Relaxed structures from a DFT study of S on Te's site at the perfect screw dislocation in ZnTe (F-43m)

They can include metastable forms and reference structures, such as a clean host or a free molecule. Learned potentials proposed many of the starting structures, and made any amorphous part.

The defect in the dipole's cell (STe287Zn288, charge -1, net moment 0.9 μB), relaxed in r2SCAN:
576
Lattice="22.9788 -21.1906 2.1604 22.2197 21.1906 -2.162 0 0 17.2967" pbc="T T T"
Zn 32.451 11.053 -1.021
Te 14.893 10.092 -0.878
Zn 14.906 7.44 -0.759
Te 29.931 10.225 -0.798
Zn 17.388 10.986 -0.709
Te 17.382 13.635 -0.72
Zn 27.395 14.601 -0.669
Te 19.931 6.575 -0.568
Te 27.437 6.681 -0.59
Te 22.413 10.139 -0.607
Zn 24.902 11.051 -0.632
Te 24.901 13.699 -0.585
Zn 19.875 14.519 -0.583
Zn 22.416 7.491 -0.533
Zn 19.956 3.927 -0.371
Te 19.856 17.163 -0.441
Zn 22.331 18.081 -0.394
Te 24.98 3.103 -0.313
Te 22.213 20.723 -0.125
Zn 25.083 0.468 0.035
Te 22.629 -0.472 0.057
Te 30.059 -0.411 0.103
Zn 17.655 0.373 0.065
Te 15.214 -0.559 0.179
Zn 22.72 -3.115 0.341
Te 6.1 3.154 0.326
Te 27.767 -3.941 0.444
Zn 30.279 -3.074 0.545
Zn 38.739 3.821 0.51
Zn 15.238 -3.171 0.576
Zn 8.554 4.096 0.618
Te 8.594 6.722 0.752
Te 32.832 -7.479 0.862
Zn 35.67 0.406 0.865
Te 36.178 3.039 0.878
Zn 12.75 -6.665 0.97
Te 12.745 -4.035 0.98
Zn 33.732 7.498 1.002
Te 11.116 10.151 1.018
Zn 35.355 -6.667 1.149
Te 35.371 -4.028 1.122
Zn 11.128 7.501 1.12
Te 33.716 10.149 1.099
Te 10.227 -7.488 1.249
Te 31.199 6.725 1.34
Zn 13.633 10.985 1.252
Te 13.691 2.941 1.421
Zn 31.161 4.1 1.428
Te 16.163 6.533 1.443
Zn 28.667 11.097 1.389
Zn 16.134 14.493 1.445
Zn 7.666 -3.079 1.542
Zn 37.852 -3.144 1.539
Te 18.652 10.097 1.469
Te 26.173 10.192 1.521
Zn 21.143 11 1.55
Te 28.672 13.743 1.464
Zn 16.171 3.868 1.647
Te 23.687 6.628 1.64
Zn 18.653 7.443 1.566
Zn 26.17 7.547 1.574
Te 21.142 13.649 1.575
Zn 23.629 14.561 1.591
Te 5.153 -3.938 1.659
Te 23.604 17.209 1.743
Te 21.241 3.054 1.826
Te 28.714 3.156 1.755
Zn 23.711 3.983 1.825
Te 37.846 -0.537 2.016
Te 7.425 -0.413 1.958
Zn 40.287 0.401 2.048
Zn 2.454 0.466 2.058
Te 26.353 -0.429 2.228
Zn 13.829 0.324 2.25
Zn 21.371 0.419 2.188
Zn 28.795 0.542 2.219
Te 18.917 -0.515 2.252
Zn 24.064 -17.217 2.437
Zn 9.692 0.693 2.429
Te 21.59 -18.149 2.454
Te 23.995 -3.987 2.525
Zn 18.975 -3.155 2.542
Zn 4.83 4.036 2.502
Te 24.054 -14.571 2.627
Zn 26.482 -3.074 2.565
Te 40.072 3.009 2.608
Zn 19.014 -13.775 2.708
Zn 26.54 -13.649 2.687
Te 26.549 -11.002 2.747
Zn 21.518 -10.202 2.72
Te 21.524 -7.551 2.694
Zn 24.013 -6.636 2.678
Te 16.5 -4.068 2.727
Te 16.519 -14.69 2.849
Te 19.027 -11.119 2.8
Te 29.058 -7.446 2.806
Zn 16.511 -6.705 2.832
Te 31.59 -3.906 2.794
Te 9.867 3.256 2.807
Zn 29.046 -10.095 2.878
Zn 14.014 -10.207 3.031
Zn 31.573 -6.57 2.98
Te 14.009 -7.565 3.097
Te 34.333 -0.478 3.143
Zn 35.02 4.032 3.09
Zn 11.505 -3.081 3.174
Zn 34.129 -3.131 3.241
Te 34.981 6.658 3.153
Te 36.611 -7.561 3.348
Te 12.391 6.584 3.336
Zn 32.451 11.056 3.305
Te 14.893 10.086 3.446
Zn 8.965 -6.574 3.457
Te 11.638 -0.491 3.461
Zn 12.438 3.929 3.472
Zn 29.926 7.584 3.531
Te 29.933 10.223 3.526
Te 8.975 -3.918 3.633
Te 32.454 3.307 3.596
Zn 14.905 7.435 3.564
Zn 17.394 10.963 3.619
Te 17.394 13.607 3.616
Te 39.102 -4.06 3.713
Te 27.439 6.68 3.733
Te 22.413 10.139 3.715
Zn 24.902 11.052 3.691
Te 24.9 13.7 3.738
Zn 19.88 14.515 3.741
Zn 27.395 14.602 3.654
Te 19.93 6.577 3.753
Zn 22.415 7.491 3.79
Zn 41.576 -3.152 3.896
Zn 3.869 -3.071 3.861
Zn 32.281 0.766 3.942
Te 17.483 2.999 3.872
Zn 27.445 4.041 3.907
Te 19.862 17.16 3.883
Zn 22.338 18.08 3.932
Te 24.983 3.104 4.009
Zn 19.956 3.928 3.951
Te 41.512 -0.511 4.196
Te 3.724 -0.426 4.181
Zn 43.965 0.418 4.248
Zn 6.165 0.539 4.174
Te 22.246 20.722 4.217
Zn 36.584 0.323 4.322
Te 22.633 -0.47 4.377
Te 30.058 -0.403 4.439
Zn 17.656 0.374 4.389
Zn 25.089 0.468 4.352
Te 15.215 -0.558 4.504
Te 25.341 -18.089 4.574
Te 6.099 3.154 4.649
Zn 20.328 -17.259 4.658
Te 20.244 -4.031 4.715
Zn 22.723 -3.112 4.663
Te 20.305 -14.613 4.846
Te 27.809 -14.514 4.849
Zn 22.792 -13.7 4.803
Te 27.77 -3.933 4.77
Zn 38.765 3.882 4.843
Te 22.792 -11.052 4.878
Zn 25.284 -10.14 4.901
Te 25.286 -7.491 4.855
Zn 20.263 -6.676 4.854
Zn 27.783 -6.587 4.94
Zn 15.238 -3.171 4.9
Zn 30.286 -3.078 4.893
Zn 8.554 4.095 4.941
Zn 17.778 -10.224 4.98
Te 17.775 -7.58 4.981
Zn 15.292 -13.743 5.052
Zn 30.299 -13.609 5.05
Te 30.31 -10.969 5.064
Te 36.285 2.957 5.088
Te 8.593 6.72 5.075
Te 15.277 -11.095 5.162
Te 32.83 -7.484 5.188
Zn 32.83 -10.135 5.299
Zn 12.75 -6.663 5.295
Te 12.746 -4.033 5.304
Te 11.115 10.148 5.343
Zn 11.127 7.499 5.444
Zn 33.718 7.536 5.366
Te 33.714 10.176 5.44
Zn 35.351 -6.661 5.474
Te 35.35 -4.024 5.466
Te 10.227 -7.486 5.574
Zn 13.632 10.982 5.575
Te 13.69 2.94 5.745
Te 31.19 6.741 5.682
Zn 28.667 11.096 5.714
Zn 31.145 4.119 5.8
Te 16.162 6.53 5.767
Te 18.655 10.087 5.799
Te 26.172 10.192 5.844
Te 28.671 13.743 5.788
Zn 16.136 14.473 5.772
Zn 37.851 -3.173 5.873
Zn 7.666 -3.078 5.866
Zn 18.654 7.436 5.892
Zn 26.171 7.546 5.898
Zn 21.144 10.996 5.874
Te 21.145 13.645 5.9
Zn 23.63 14.559 5.916
Te 5.153 -3.937 5.983
Zn 16.169 3.866 5.97
Te 23.688 6.628 5.963
Te 21.242 3.055 6.149
Te 28.705 3.159 6.087
Zn 23.712 3.983 6.149
Te 23.608 17.207 6.069
Te 7.42 -0.412 6.283
Te 37.848 -0.575 6.4
Zn 40.279 0.372 6.403
Zn 2.48 0.47 6.389
Zn 21.373 0.42 6.51
Te 18.919 -0.514 6.575
Te 26.343 -0.428 6.553
Zn 13.827 0.323 6.573
Zn 28.781 0.543 6.551
Te 21.611 -18.137 6.78
Zn 24.082 -17.208 6.765
Te 23.993 -3.984 6.85
Zn 9.689 0.692 6.752
Zn 4.837 4.039 6.828
Zn 18.977 -3.154 6.866
Zn 26.479 -3.073 6.892
Te 40.082 2.998 6.926
Te 24.062 -14.563 6.952
Zn 19.039 -13.75 7.037
Zn 26.547 -13.646 7.012
Zn 21.527 -10.191 7.047
Te 21.526 -7.543 7.019
Zn 24.016 -6.632 7.004
Te 19.036 -11.099 7.126
Te 26.551 -11 7.071
Te 29.054 -7.449 7.131
Te 16.502 -4.066 7.051
Te 31.584 -3.917 7.127
Te 9.864 3.255 7.132
Te 16.545 -14.649 7.174
Zn 29.047 -10.097 7.203
Zn 16.513 -6.702 7.157
Zn 31.568 -6.575 7.306
Zn 14.018 -10.201 7.36
Te 14.011 -7.56 7.423
Te 34.262 -0.495 7.378
Zn 35.044 3.927 7.36
Te 34.994 6.583 7.45
Zn 11.504 -3.081 7.499
Zn 34.111 -3.09 7.613
Zn 32.449 11.061 7.647
Te 36.609 -7.566 7.67
Te 12.39 6.583 7.662
Zn 8.965 -6.575 7.784
Te 11.635 -0.491 7.785
Zn 12.437 3.929 7.797
Te 14.892 10.085 7.771
Te 32.464 3.257 7.918
Zn 14.904 7.435 7.889
Zn 29.918 7.594 7.869
Te 29.929 10.23 7.857
Zn 17.394 10.958 7.946
Te 17.395 13.601 7.946
Te 39.111 -4.084 8.036
Te 8.974 -3.919 7.957
Te 22.412 10.138 8.041
Zn 24.902 11.051 8.015
Zn 27.395 14.602 7.979
Te 19.93 6.575 8.08
Te 27.435 6.682 8.061
Zn 22.415 7.49 8.114
Te 24.901 13.699 8.063
Zn 19.881 14.508 8.066
Zn 41.58 -3.16 8.222
Zn 3.871 -3.071 8.186
Te 17.482 2.998 8.195
Zn 27.44 4.042 8.24
Te 19.868 17.151 8.205
Zn 32.28 0.7 8.321
Te 24.978 3.104 8.335
Zn 19.955 3.926 8.275
Zn 22.338 18.079 8.257
Te 41.536 -0.52 8.529
Te 3.727 -0.426 8.519
Zn 6.166 0.54 8.504
Zn 43.981 0.419 8.579
Te 22.231 20.719 8.561
Te 22.629 -0.47 8.702
Zn 36.402 0.316 8.659
Zn 17.655 0.373 8.711
Zn 25.084 0.468 8.681
Te 15.214 -0.559 8.827
Te 30.019 -0.411 8.774
Te 25.35 -18.086 8.902
Zn 20.335 -17.263 8.984
Te 20.242 -4.031 9.04
Zn 22.721 -3.112 8.989
Te 6.099 3.155 8.978
Zn 22.797 -13.699 9.129
Te 27.759 -3.939 9.096
Te 20.311 -14.615 9.173
Te 27.813 -14.512 9.175
Te 22.793 -11.052 9.204
Zn 25.285 -10.141 9.227
Te 25.284 -7.492 9.181
Zn 20.262 -6.676 9.181
Zn 15.238 -3.171 9.225
Zn 30.272 -3.076 9.216
Zn 38.774 3.86 9.159
Zn 17.775 -10.226 9.308
Te 17.773 -7.582 9.307
Zn 27.78 -6.591 9.266
Zn 8.553 4.096 9.268
Zn 15.287 -13.752 9.378
Zn 30.301 -13.608 9.375
Te 30.311 -10.969 9.389
Te 36.285 2.944 9.412
Te 8.593 6.722 9.402
Te 15.274 -11.103 9.488
Te 32.83 -7.487 9.512
Zn 32.83 -10.135 9.624
Zn 12.75 -6.663 9.622
Te 12.745 -4.033 9.629
Zn 33.738 7.48 9.676
Te 11.115 10.149 9.668
Zn 35.353 -6.665 9.8
Te 35.357 -4.036 9.796
Zn 11.127 7.5 9.769
Te 33.72 10.135 9.758
Te 10.226 -7.482 9.905
Zn 13.632 10.983 9.901
Te 31.196 6.728 10.001
Zn 28.663 11.101 10.041
Te 13.691 2.94 10.07
Zn 31.161 4.105 10.109
Te 16.162 6.531 10.092
Te 18.653 10.089 10.129
Te 28.67 13.746 10.114
Zn 16.133 14.475 10.098
Zn 37.86 -3.186 10.19
Zn 7.666 -3.079 10.192
Zn 18.654 7.438 10.219
Zn 26.166 7.548 10.224
Te 26.169 10.194 10.17
Zn 21.144 10.997 10.2
Te 21.143 13.644 10.229
Zn 23.629 14.557 10.241
Te 5.153 -3.937 10.308
Zn 16.17 3.866 10.295
Te 23.684 6.628 10.289
Te 28.71 3.159 10.411
Te 23.605 17.205 10.396
Te 21.238 3.053 10.474
Zn 23.707 3.982 10.474
Te 7.425 -0.412 10.608
Te 37.834 -0.588 10.653
Zn 40.265 0.355 10.714
Zn 2.465 0.468 10.723
Zn 21.369 0.418 10.835
Te 18.915 -0.516 10.9
Te 26.332 -0.43 10.883
Zn 13.829 0.324 10.898
Zn 28.767 0.544 10.885
Te 21.614 -18.137 11.109
Zn 24.083 -17.208 11.092
Zn 9.692 0.694 11.079
Te 23.989 -3.986 11.176
Zn 18.974 -3.156 11.191
Zn 26.475 -3.074 11.219
Zn 4.83 4.04 11.156
Te 24.064 -14.563 11.278
Zn 26.549 -13.645 11.338
Te 21.524 -7.546 11.345
Zn 24.013 -6.635 11.329
Te 40.07 2.985 11.256
Zn 19.034 -13.757 11.361
Te 26.552 -10.999 11.396
Zn 21.525 -10.195 11.372
Te 16.5 -4.07 11.376
Te 31.588 -3.91 11.445
Te 16.542 -14.665 11.496
Te 19.034 -11.106 11.451
Zn 29.049 -10.094 11.528
Te 29.058 -7.447 11.455
Zn 16.51 -6.707 11.483
Te 9.867 3.257 11.457
Zn 31.572 -6.566 11.628
Zn 14.013 -10.21 11.685
Te 14.008 -7.569 11.748
Zn 35.057 3.868 11.715
Zn 11.505 -3.08 11.824
Te 34.343 -0.499 11.797
Te 35 6.54 11.779
Zn 34.119 -3.089 11.934
Te 36.61 -7.567 11.997
Te 12.391 6.585 11.986
Zn 32.453 11.048 11.958
Zn 8.964 -6.571 12.112
Te 11.638 -0.491 12.11
Zn 12.439 3.93 12.121
Te 14.893 10.087 12.096
Te 32.464 3.239 12.235
Zn 14.905 7.436 12.214
Zn 29.919 7.589 12.183
Te 29.93 10.226 12.176
Te 8.974 -3.916 12.284
Zn 17.392 10.97 12.274
Zn 24.901 11.051 12.341
Te 17.39 13.614 12.276
Zn 27.393 14.602 12.305
Te 39.113 -4.086 12.353
Te 19.93 6.575 12.406
Te 27.434 6.682 12.383
Zn 22.414 7.49 12.44
Te 22.412 10.138 12.367
Te 24.9 13.699 12.389
Zn 19.878 14.517 12.392
Zn 41.575 -3.162 12.531
Zn 3.868 -3.073 12.512
Te 17.482 2.998 12.521
Te 19.853 17.159 12.535
Zn 19.955 3.926 12.602
Zn 27.436 4.042 12.557
Zn 22.326 18.073 12.582
Zn 32.316 0.681 12.663
Te 24.975 3.103 12.658
Te 3.729 -0.428 12.842
Zn 6.168 0.54 12.827
Te 41.473 -0.537 12.867
Zn 43.922 0.406 12.915
Te 22.229 20.715 12.869
Te 22.623 -0.473 13.029
Zn 17.656 0.372 13.037
Zn 25.075 0.468 13.008
Te 30.034 -0.409 13.093
Zn 36.575 0.156 13.078
Te 25.342 -18.087 13.233
Te 15.215 -0.56 13.152
Zn 20.32 -17.273 13.31
Zn 22.717 -3.115 13.314
Te 6.101 3.155 13.3
Te 20.239 -4.035 13.365
Te 27.764 -3.938 13.42
Te 20.306 -14.623 13.497
Te 27.811 -14.511 13.502
Zn 22.791 -13.704 13.453
Te 22.791 -11.056 13.528
Te 25.285 -7.494 13.505
Zn 20.258 -6.681 13.506
Zn 15.238 -3.172 13.55
Zn 30.278 -3.072 13.535
Zn 38.744 3.851 13.493
Zn 17.771 -10.235 13.633
Zn 25.283 -10.142 13.551
Te 17.77 -7.589 13.632
Zn 27.781 -6.59 13.589
Zn 8.555 4.098 13.591
Zn 15.283 -13.769 13.701
Zn 30.301 -13.603 13.701
Te 30.315 -10.963 13.713
Te 8.595 6.724 13.725
Te 15.271 -11.117 13.812
Te 32.845 -7.469 13.833
Te 36.296 2.852 13.767
Zn 32.835 -10.121 13.947
Zn 12.749 -6.666 13.945
Te 12.745 -4.036 13.953
Zn 33.736 7.484 13.982
Te 11.119 10.156 13.99
Zn 35.369 -6.632 14.124
Te 35.404 -4.002 14.107
Zn 11.129 7.506 14.092
Te 33.718 10.137 14.075
Te 10.227 -7.492 14.224
Zn 13.636 10.991 14.223
Te 31.195 6.728 14.317
Zn 37.891 -2.984 14.44
Te 13.691 2.941 14.394
Zn 31.15 4.107 14.408
Te 16.162 6.532 14.417
Zn 28.665 11.098 14.363
Te 28.671 13.744 14.437
Zn 16.12 14.546 14.404
Zn 7.665 -3.077 14.516
Zn 18.654 7.44 14.543
Zn 26.168 7.547 14.548
Te 18.654 10.091 14.451
Te 26.171 10.193 14.494
Zn 21.144 10.999 14.524
Te 5.153 -3.937 14.633
Zn 16.17 3.867 14.619
Te 23.686 6.628 14.614
Te 21.142 13.647 14.552
Zn 23.629 14.558 14.566
Te 28.704 3.155 14.728
Te 23.603 17.206 14.718
S 37.86 -0.714 14.771
Te 21.24 3.053 14.799
Zn 23.709 3.983 14.799
Te 7.425 -0.411 14.933
Zn 39.961 0.204 14.992
Zn 2.464 0.465 15.041
Te 18.916 -0.517 15.225
Te 26.333 -0.432 15.205
Zn 13.829 0.323 15.222
Zn 21.369 0.418 15.163
Zn 28.769 0.538 15.2
Te 21.587 -18.15 15.441
Zn 24.061 -17.217 15.42
Zn 9.693 0.694 15.401
Te 23.989 -3.99 15.499
Zn 18.974 -3.157 15.516
Zn 26.475 -3.077 15.54
Zn 4.83 4.037 15.476
Te 24.054 -14.571 15.604
Te 39.992 2.889 15.58
Zn 19.028 -13.769 15.687
Zn 26.54 -13.648 15.663
Te 26.551 -11.001 15.721
Zn 21.52 -10.201 15.696
Te 21.522 -7.551 15.669
Zn 24.011 -6.638 15.652
Te 16.5 -4.071 15.7
Te 16.535 -14.677 15.823
Te 19.03 -11.116 15.776
Te 29.065 -7.442 15.778
Zn 16.509 -6.708 15.806
Te 31.614 -3.895 15.763
Te 9.867 3.257 15.78
Zn 29.049 -10.091 15.85
Zn 31.581 -6.556 15.946
Zn 14.013 -10.214 16.006
Te 34.457 -0.449 16.037
Zn 35.024 3.883 15.989
Te 14.008 -7.572 16.071
Zn 11.505 -3.081 16.147
Te 34.989 6.553 16.091
Zn 34.15 -3.047 16.221
Te 36.614 -7.556 16.317
Te 12.392 6.587 16.309
Zn 8.965 -6.575 16.431
Te 11.638 -0.491 16.433
Zn 12.439 3.932 16.445
Te 32.446 3.226 16.531
Zn 29.922 7.588 16.503
Te 39.076 -4.001 16.648
Te 8.974 -3.919 16.605
Zn 3.867 -3.073 16.835
Zn 32.32 0.644 16.795
Te 17.483 2.999 16.844
Zn 41.56 -3.153 16.875
Zn 27.442 4.041 16.878
Te 41.437 -0.514 17.117
Te 3.727 -0.429 17.162
Zn 43.904 0.406 17.199
Zn 6.166 0.539 17.15
Te 25.343 -18.091 17.551
Zn 20.25 -17.33 17.638
Te 20.241 -4.035 17.689
Te 20.279 -14.664 17.822
Te 27.81 -14.514 17.824
Zn 22.766 -13.727 17.777
Te 25.283 -7.5 17.827
Zn 20.259 -6.681 17.829
Te 22.782 -11.073 17.851
Zn 25.274 -10.151 17.874
Zn 27.78 -6.594 17.91
Zn 15.278 -13.769 18.022
Zn 30.299 -13.607 18.023
Te 30.311 -10.967 18.037
Zn 17.77 -10.235 17.955
Te 17.77 -7.589 17.955
Te 15.269 -11.117 18.135
Zn 32.831 -10.131 18.271
